{"formula": "monoclinic Sr₂Pd₄BiSb", "sg": "#15", "xc": "HSE", "N(E) within ~0.4 eV of E_F [states/eV per atom]": 0.333}